DFT results

Q: What does transition-state theory on r²SCAN+rVV10 give for a single Cu adatom at a close-packed step on Cu(100) with 50% Mg in the edge row, at every other site (remark: this method missed its lab check on barriers; the search for paths was incomplete; the adatom is metastable, as it's lower once it enters or rearranges the surface; the added element's arrangement is assumed; the prefactor is assumed, and may be tenfold off)?
A: The rate per path of descending the step by exchange (25 °C) is 2.8e+09 s⁻¹, the rate per path of descending the step by exchange (100 °C) is 1.2e+10 s⁻¹, the rate per path of descending the step by exchange (250 °C) is 6.1e+10 s⁻¹ and the rate per path of descending the step by exchange (400 °C) is 1.5e+11 s⁻¹.